Simulation summary

r2SCAN with semicore states predicts that an O atom (bonded to 4 Zn at 1.93 to 2.22 Å) in amorphous Ga-Zn mixed oxide with a molar Ga-to-Zn ratio of 1:2 (defect-free, quenched sample 1) (remark: such values missed their lab check; a learned potential made the glass) has a ¹⁷O QCC (C_Q) of 3.27 MHz. DFT (r2SCAN) gives an O atom (bonded to 3 In and 1 Zn at 2.06 to 2.46 Å) in amorphous In-Ga-Zn oxide (In:Ga:Zn = 5:1:3) (defect-free, quenched sample 3) (remark: such values missed their lab check; a learned potential made the glass) a ¹⁷O QCC (C_Q) of 3.42 MHz and an EFG asymmetry parameter η of 0.66. HSE06 on r2SCAN geometries predicts that an O atom (bonded to 3 In and 1 Ga; 2.65 Å from the defect) at interstitial H (charge +1; as a hydroxyl; nearest metals In at 2.7 Å, In at 2.7 Å, Ga at 2.8 Å, In at 2.8 Å and In at 2.9 Å) in amorphous In-Ga oxide (In:Ga = 1:1) (remark: such values missed their lab check; a learned potential made the glass; includes a lasting rearrangement of the glass) has a ¹⁷O QCC (C_Q) of -2.27 MHz. LAK on r2SCAN geometries gives an O atom (neighbours Ga at 1.86 Å (which has 4 O), Zn at 1.91 Å (4 O), In at 2.13 Å (3 O); 3.41 Å from the defect) at an O vacancy (charge 0; the missing O was bonded to 1 In, 1 Ga and 2 Zn; nearest metals In at 1.5 Å, Zn at 2.2 Å, Zn at 2.3 Å, Ga at 2.7 Å and Zn at 3.5 Å) in In-Ga-Zn oxide (amorphous, 1:1:2 metal atomic ratio) (remark: such values missed their lab check; a learned potential made the glass) a ¹⁷O QCC (C_Q) of 3.79 MHz and an EFG asymmetry parameter η of 0.52. HSE06 on r2SCAN geometries gives an O atom (bonded to 1 In and 2 Ga; 3.82 Å from the defect) at an O vacancy holding one H (charge -1; as H on metal; the missing O was bonded to 2 In and 1 Zn; nearest metals Zn at 1.8 Å, In at 2.3 Å, In at 2.3 Å, Ga at 3.2 Å and Ga at 3.7 Å) in a-InGaZnO4 at a low density of 4.75 g/cm³ (remark: such values missed their lab check; a learned potential made the glass; metals trap two of the electrons, and in HSE06 such forms are almost never as stable as charge +1) a ¹⁷O QCC (C_Q) of 5.71 MHz. DFT (r2SCAN) predicts that an O atom (bonded to 2 Ga and 2 Zn; 3.84 Å from the defect) at an O vacancy holding one H (charge +1; as H on metal; the missing O was bonded to 2 In, 1 Ga and 1 Zn; nearest metals In at 2.1 Å, In at 2.2 Å, Ga at 2.2 Å, Zn at 2.6 Å and Zn at 3.6 Å) in In-Ga-Zn oxide (amorphous, 1:3:2 metal atomic ratio) (remark: such values missed their lab check; a learned potential made the glass) has a ¹⁷O QCC (C_Q) of -2.87 MHz and an EFG asymmetry parameter η of 0.57. DFT (r2SCAN) gives an O atom (bonded to 3 Ga; 2.35 Å from the defect) at an O vacancy holding one H (charge +1; as H on metal; the missing O was bonded to 3 Ga; nearest metals Ga at 2.0 Å, Ga at 2.2 Å, Ga at 2.7 Å, Ga at 3.0 Å and Ga at 3.3 Å) in amorphous In-Ga mixed oxide with a molar In-to-Ga ratio of 1:5 (remark: such values missed their lab check; a learned potential made the glass; includes a lasting rearrangement of the glass) a ¹⁷O QCC (C_Q) of 7.08 MHz and an EFG asymmetry parameter η of 0.23. DFT (r2SCAN) predicts that an O atom (bonded to 3 Ga; 1.73 Å from the defect) at interstitial H (charge +1; as a hydroxyl; nearest metals Ga at 2.4 Å, Ga at 2.5 Å, Ga at 2.5 Å, Ga at 2.7 Å and Ga at 2.8 Å) in amorphous Ga2O3 (a-Ga2O3) (remark: such values missed their lab check; a learned potential made the glass) has a ¹⁷O QCC (C_Q) of 5.31 MHz and an EFG asymmetry parameter η of 0.32. HSE06 on r2SCAN geometries gives an O atom (bonded to 1 In, 1 Ga and 2 Zn; 3.47 Å from the defect) at interstitial H (charge +1; as a hydroxyl; nearest metals Zn at 2.5 Å, In at 2.6 Å, Ga at 2.7 Å, In at 2.8 Å and Zn at 2.9 Å) in amorphous In-Ga-Zn oxide (In:Ga:Zn = 1:1:4) (remark: such values missed their lab check; a learned potential made the glass) a ¹⁷O QCC (C_Q) of 3.48 MHz. r2SCAN with semicore states predicts that an O atom (bonded to 1 In and 2 Ga at 1.86 to 2.11 Å) in amorphous In-Ga oxide (In:Ga = 3:1) (defect-free, quenched sample 4) (remark: such values missed their lab check; a learned potential made the glass) has a ¹⁷O QCC (C_Q) of 3.07 MHz. LAK on r2SCAN geometries predicts that an O atom (bonded to 3 In and 1 Zn; 3.64 Å from the defect) at an O vacancy (charge 0; the missing O was bonded to 2 In and 1 Zn; nearest metals In at 1.7 Å, In at 1.9 Å, Zn at 2.1 Å, In at 3.4 Å and In at 3.5 Å) in In-Ga-Zn oxide (amorphous, 10:1:1 metal atomic ratio) (remark: such values missed their lab check; a learned potential made the glass; it may ionize in a larger cell) has a ¹⁷O QCC (C_Q) of 1.71 MHz. HSE06 on r2SCAN geometries gives an O atom (bonded to 2 In and 1 Ga; 3.30 Å from the defect) at an O vacancy (charge +2; the missing O was bonded to 1 In and 2 Ga; nearest metals In at 1.8 Å, Ga at 2.1 Å, Ga at 2.9 Å, Zn at 3.2 Å and Ga at 3.3 Å) in In-Ga-Zn oxide (amorphous, 1:2:1 metal atomic ratio) (remark: such values missed their lab check; a learned potential made the glass) a ¹⁷O QCC (C_Q) of 5.66 MHz. DFT (r2SCAN) gives an O atom (bonded to 1 In, 1 Ga and 1 Zn; 3.54 Å from the defect) at an O vacancy holding one H (charge +1; as H on metal; the missing O was bonded to 2 In and 2 Zn; nearest metals Zn at 1.8 Å, In at 2.2 Å, Zn at 2.6 Å, In at 3.1 Å and Ga at 3.1 Å) in In-Ga-Zn oxide (amorphous, 3:1:1 metal atomic ratio) (remark: such values missed their lab check; a learned potential made the glass) a ¹⁷O QCC (C_Q) of -2.74 MHz and an EFG asymmetry parameter η of 0.62. DFT (r2SCAN) gives an O atom (of a hydroxyl; neighbours Ga at 1.96 Å (which has 4 O), In at 2.28 Å (5 O), In at 2.35 Å (5 O); H at 0.972 Å; 0.97 Å from the defect) at interstitial H (charge +1; as a hydroxyl; nearest metals Ga at 2.4 Å, In at 2.7 Å, In at 2.7 Å, Ga at 2.9 Å and Ga at 3.1 Å) in In-Ga-Zn oxide (amorphous, 4:1:1 metal atomic ratio) (remark: such values missed their lab check; a learned potential made the glass) a ¹⁷O QCC (C_Q) of -6.16 MHz and an EFG asymmetry parameter η of 0.78. HSE06 on r2SCAN geometries gives an O atom (bonded to 1 In, 1 Ga and 2 Zn; 3.75 Å from the defect) at an O vacancy (charge +2; the missing O was bonded to 1 In, 2 Ga and 1 Zn; nearest metals Ga at 1.9 Å, Ga at 2.2 Å, Zn at 2.3 Å, In at 2.7 Å and Ga at 3.0 Å) in In-Ga-Zn oxide (amorphous, 2:3:1 metal atomic ratio) (remark: such values missed their lab check; a learned potential made the glass; the sign means little, as η is near 1) a ¹⁷O QCC (C_Q) of -2.77 MHz. HSE06 on r2SCAN geometries predicts that an O atom (of a hydroxyl; neighbours In at 2.14 Å (which has 6 O), In at 2.24 Å (6 O), In at 2.31 Å (5 O); H at 0.971 Å; 0.97 Å from the defect) at interstitial H (charge -1; as a hydroxyl; nearest metals In at 2.4 Å, In at 2.7 Å, In at 2.7 Å, In at 2.8 Å and In at 3.0 Å) in amorphous In-Ga oxide (In:Ga = 1:2) (remark: such values missed their lab check; a learned potential made the glass; it may ionize in a larger cell; metals trap two of the electrons, and in HSE06 such forms are almost never as stable as charge +1; includes a lasting rearrangement of the glass) has a ¹⁷O QCC (C_Q) of -5.67 MHz and an EFG asymmetry parameter η of 0.84.